DFT results

| Formula | Theory | σ_BEEF-vdW(ΔE_ads(N)) [eV] |
|---|---|---|
| C15b Ni4MgLa(100) slab | the study of adsorption in BEEF-vdW (on RPBE's structures) | 0.28 |